Crystal	Space group	System	Functional	Remark	Substitution energy E$_{sub}$ [eV]
Si$_7$Ge	Cm, #8	gallium dopant on a germanium site, 1 out of 4	DFT (PBEsol)	-	0.54
Ta$_3$WMo$_3$	R3m, #160	niobium dopant on a tantalum site (site 3 of 3), -2.25% (0001) epitaxial strain, dopant fraction 1/12	rev-vdW-DF2	doubtful: it includes the strain energy of another functional's geometry	0.20
kesterite-type Cu$_2$ZnSnS$_4$	-	lead dopant on a copper site (site 2 of 2), 1 out of 8	DFT-LDA	doubtful: it includes the strain energy of another functional's geometry	1.60
NaCrSe$_2$	R-3m, #166	vanadium dopant on a chromium site, 1 out of 7	DFT (PBE)	-	-0.08
Mo$_4$S$_5$Se$_3$	P3m1, #156	indium dopant on a molybdenum site (site 3 of 4), 1 out of 12	PBE+D3(BJ)	-	4.55
TaN	P-6m2, #187	niobium dopant on a tantalum site, -2.4% (0001) epitaxial strain, dopant fraction 1/18	MACE-MPA-0 (machine-learned potential)	-	0.00
HfSiC$_2$	P3m1, #156	lanthanum dopant on a hafnium site (site 3 of 3), 1 out of 12	rSCAN	doubtful: it includes the strain energy of another functional's geometry	3.02
CoPdSi	P-62m, #189	aluminum dopant on a silicon site (next to 6 Co and 3 Pd), 1 out of 9	DFT (PBEsol)	-	0.99
SiSn	P3m1, #156	phosphorus dopant on a tin site (next to 4 Sn), 1 out of 12	DFT-LDA	-	-0.10
PbSnSeTe	R3m	Br substituting for Te, 1 in 7	DFT (PBE)	doubtful: it includes the strain energy of another functional's geometry	-0.92
In$_4$GaAlN$_6$	P3m1, #156	oxygen dopant on a nitrogen site (site 4 of 6), 1 out of 18	DFT (PBE)	doubtful: it includes the strain energy of another functional's geometry	-2.12
Hf3CN2	P-3m1	B substituting for C, 1 in 4	DFT-LDA	-	1.12
AlB$_3$P$_2$Sb$_2$	Cmm2, #35	silicon dopant on a phosphorus site, 1 out of 8	r2SCAN meta-GGA	-	0.71
GaAl$_2$N$_3$	Cmc2$_1$, #36	mercury dopant on a gallium site, 1 out of 4	vdW-DF-C09	doubtful: it includes the strain energy of another functional's geometry	4.70
CdZnSSe	R3m, #160	gallium dopant on a zinc site, 1 out of 7	PBE+D3	doubtful: it includes the strain energy of another functional's geometry	0.84
NbWMo$_2$S$_8$	P1, #1	phosphorus dopant on a sulfur site (site 6 of 8), 1 out of 16	vdW-DF-C09	doubtful: it includes the strain energy of another functional's geometry	2.15
wurtzite CdS	P63mc	Br substituting for S, 1 in 18	PBE+D3(BJ)	doubtful: it includes the strain energy of another functional's geometry	0.79
KPt$_2$Se$_3$	R-3m, #166	gold dopant on a platinum site (6-fold site), 1 out of 8	PW91	doubtful: it includes the strain energy of another functional's geometry	1.50
In$_4$Ga$_3$AlN$_8$	P3m1, #156	zinc dopant on an indium site (site 2 of 4), 1 out of 12	DFT (PBEsol)	-	0.76
GeSiO4	P-421m	Ga substituting for Ge, 1 in 4	revPBE+D3(BJ)	-	0.82
LuNi$_2$B$_2$C	I4/mmm, #139	manganese dopant on a nickel site, 1 out of 10	r2SCAN+rVV10	doubtful: it includes the strain energy of another functional's geometry	0.45
ThTc2Si2	I4/mmm	Sr substituting for Th, under +1.6% of biaxial strain in the (001) plane (on the ordered crystal's own axes), 1 in 5	r2SCAN meta-GGA	-	1.64
KNa$_2$AsO$_4$	I-42m, #121	silicon dopant on an arsenic site, 1 out of 4	r2SCAN meta-GGA	-	-1.82
TiMoS$_2$Te$_2$	P3m1, #156	phosphorus dopant on a sulfur site (next to 3 Mo), 1 out of 8	rev-vdW-DF2	-	1.32
GaP	I-4m2, #119	selenium dopant on a phosphorus site, +2.4% (001) epitaxial strain, dopant fraction 1/16	DFT (PBE)	-	0.66
PtK2Cl4	No. 123	selenium substitutional on chlorine (Se_Cl), sublattice concentration 1/16	DFT (PBEsol)	doubtful: it includes the strain energy of another functional's geometry	2.16
Ga$_4$PAs$_2$Sb	R3m, #160	tellurium dopant on an antimony site, 1 out of 4	MACE-MPA-0 (machine-learned potential)	-	-0.38
Sr$_2$TiRuO$_6$	P4/mmm, #123	nitrogen dopant on an oxygen site (next to 2 Ru), 1 out of 24	DFT (PBEsol)	-	2.08
W$_3$MoS$_3$Se$_5$	P3m1, #156	chlorine dopant on a selenium site (site 4 of 5), 1 out of 15	PBE+D3(BJ)	-	1.13
CuCr$_2$S$_4$	I4$_1$/amd, #141	platinum dopant on a chromium site, 1 out of 8	DFT-LDA	doubtful: it includes the strain energy of another functional's geometry	0.75
Heusler LuCu$_2$In	Fm-3m, #225	aluminum dopant on an indium site, 1 out of 8	DFT (PBE)	-	-0.26
Pb$_2$SSe	R-3m, #166	arsenic dopant on a selenium site, 1 out of 7	SevenNet-l3i5 (machine-learned potential)	-	1.04